C7H9FO2 (C2/c) by r2SCAN+rVV10 → electron effective mass mn* (density of states) 4.5 m_0, effective conduction band density of states (300 K) 2.4e+20 cm⁻³, energy offset of the second conduction band from the first 0.00 eV, mh 3.6 m_0, effective hole mass for density of states calculations 7.0 m_0, effective density of states in the valence band at 300 K 4.6e+20 cm⁻³